Simulation summary

wurtzite gallium(III) nitride (P6₃mc), Pd substitutional on Ga, charge -1, spin 1, about Cs symmetry, nucleus: Ga with 4 N at 1.91 to 1.97 Å, 3.2 Å from the atom with the most spin, mean of 2 alike
functional: DD-PBE0 on HSE06 geometries
e²qQ/h for ⁶⁹Ga: -12.1 MHz
Voronoi spin population of the atom: 0.002 electrons

β-gallium(III) oxide (C2/m), oxygen divacancy (V_{O}–V_{O}), charge +1, spin 1/2, on the O site with 3 Ga at a mean 1.91 Å and the O site with 3 Ga at a mean 1.87 Å, about C1 symmetry, nucleus: Ga with 4 O at 1.83 to 1.91 Å, 5.79 Å from the atom with the most spin
functional: DD-PBE0 on HSE06 geometries
remark: this charge is never the stable one
e²qQ/h for ⁶⁹Ga: 22.8 MHz
Voronoi spin population of the atom: 0.004 electrons

IGZO (InGaZnO₄) (P2/m), Zn-vacancy pair (Zn_{Ga}–V_{O}), Ga and Zn ordered in rows, charge 0, spin 1/2, on the O site with 2 Ga and 2 Zn at a mean 1.99 Å, about Cs symmetry, nucleus: Ga with 5 O at 1.86 to 2.17 Å, 3.35 Å from the atom with the most spin, mean of 2 alike
functional: PBEsol on HSE06 geometries
remark: this charge is never the stable one
e²qQ/h for ⁶⁹Ga: 9.03 MHz
Voronoi spin population of the atom: 0.003 electrons

wurtzite AlN (P63mc), Ga on Al's site next to Y on Al's site, charge +1, spin 1/2, about C1 symmetry, nucleus: Ga with 4 N at 1.90 to 1.97 Å, part of the defect, 1.97 Å from the atom with the most spin
functional: PBEsol on HSE06 geometries
e²qQ/h for ⁶⁹Ga: 19.4 MHz
Voronoi spin population of the atom: -0.001 electrons